Computed values

DD-RSH-CAM with spin-orbit coupling run on ZnAlAsS (space group Pmn21) finished: calculated difference between the lowest direct and fundamental band gaps (E_dir − E_g) in DD-RSH-CAM = 0.03 eV
DD-RSH-CAM with spin-orbit coupling run on chalcopyrite copper gallium sulfide (space group I-42d) finished: calculated difference between the lowest direct and fundamental band gaps (E_dir − E_g) in DD-RSH-CAM = 0.00 eV
DD-RSH-CAM with spin-orbit coupling run on Mg2GaSbN4 (space group Pc) finished: calculated difference between the lowest direct and fundamental band gaps (E_dir − E_g) in DD-RSH-CAM = 0.00 eV
DD-RSH-CAM with spin-orbit coupling run on Ca2Y2Al4O11 (space group Cm) finished: calculated difference between the lowest direct and fundamental band gaps (E_dir − E_g) in DD-RSH-CAM = 0.00 eV